[HISS] V_O with added N near the a-Al2O3/a-SiO2 interface, 1.2 Å into the a-Al2O3 from interface 1 (remark: one site in one model; the glass itself may hold the carrier; includes a wider rearrangement of the stack; the same calculation in HSE06 missed its lab check): Fermi level above the amorphous Al2O3 VBM at which charge states +3 and +2 have equal formation energy = 0.35 eV